Formula; Symmetry; System; Theory; Remark; Result
amorphous In-Ga-Zn oxide (In:Ga:Zn = 1:4:1); -; "O atom (bonded to 3 Ga; 3.00 Å from the defect) at interstitial H (charge +1; as a hydroxyl; nearest metals Ga at 2.5 Å, Ga at 2.5 Å, Ga at 2.8 Å, Ga at 2.8 Å and In at 3.0 Å)"; r2SCAN meta-GGA; "not checked against measurements; a learned potential made the glass; without the cell's charged background, about 0.2 eV higher per unit of positive charge; with the core hole its sign may differ"; "initial-state oxygen 1s core-electron binding energy minus its mean value in the film without defects 0.02 eV; ΔE_B(O 1s, initial state) with respect to the same site in the defect-free cell 0.08 eV"
NbSi2; P6222; vacancy-assisted cobalt migration, occupying the Nb lattice site, associated with a missing Nb atom; RPBE on r2SCAN geometries; not checked against measurements; solute–vacancy binding enthalpy at 0 K (positive when the pair is bound) 0.24 eV
initially clean In0.5Ga0.5As(110) after adsorption of 1.4 Cl atoms per nm²; -; removal of one surface atom as In(g), cell area 1.46 nm²; rev-vdW-DF2//r2SCAN+rVV10; "not checked against measurements; a rebuilt layer, which a real surface needn't reach; an upper bound; the alloy is an ordered stand-in"; removal energy at the easiest site found, with any ligands taken from the surface 4.26 eV
EtOH adsorbed on bare amorphous HfO2; -; coverage 0.84 per nm², reacted: split into C2H5O (on Hf) and H (on O), 1 O-H bond opened; ωB97M-V//r2SCAN+rVV10; "not checked against measurements; one small patch, and a learned potential made the glass; other products may be lower"; reactive adsorption energy E_ads vs. gas-phase adsorbate (more negative = stronger binding) -2.11 eV